Q: What does PBEsol give for ordered Zn₀.₇₅Cd₀.₂₅ (Imm2)?
A: The average nearest-neighbor distance around Cd (CN = 12) is 2.857 Å.